First-principles data

CeZrGe2O8 [#119] was studied in r²SCAN, where its computed VBM–CBM gap equals 2.3 eV.
ErU2O2S3 [#139] was studied in HSE (remark: 4f levels left out), where its computed VBM–CBM gap equals 0.0 eV.
Within r²SCAN, Na2AcOsO6 [#14] is found to have a computed VBM–CBM gap of 0.0 eV.
Within HSE, HgGaAlSe4 [#82] is found to have a computed VBM–CBM gap of 2.3 eV.
mercury hydroxyfluoride [#19] was studied in HSE, where its computed VBM–CBM gap equals 2.8 eV.
Cs4KCd3F12 [#229] was studied in HSE, where its computed VBM–CBM gap equals 0.0 eV.
Within r²SCAN, Tutton's salt K2Zn(SO4)2·6H2O is found to have a computed VBM–CBM gap of 5.7 eV.
CsPO2N2H4 [#96] was studied in HSE, where its computed VBM–CBM gap equals 6.4 eV.
Zn2MoO4(TeO3) [#4] was studied in HSE, where its computed VBM–CBM gap equals 4.8 eV.
Within r²SCAN, Mg4In3 [#71] is found to have a computed VBM–CBM gap of 0.0 eV.
Sc3Pd2In [#123] was studied in r²SCAN, where its computed VBM–CBM gap equals 0.0 eV.
Ba4Nb4O11 [P4/mmm] was studied in HSE, where its computed VBM–CBM gap equals 0.0 eV.
Within GW (G0W0@r²SCAN), chalcopyrite magnesium germanium diphosphide is found to have a computed VBM–CBM gap of 2.3 eV. Experimentally, MgGeP2 (sphalerite, F-43m) has a band gap of 2.0 eV.
Na2BiNpSe4 [#10] was studied in HSE, where its computed VBM–CBM gap equals 1.6 eV.
ZrTiN [#12] was studied in HSE, where its computed VBM–CBM gap equals 0.0 eV.
Within r²SCAN, MnFeCo2 [#123] is found to have a computed VBM–CBM gap of 0.0 eV.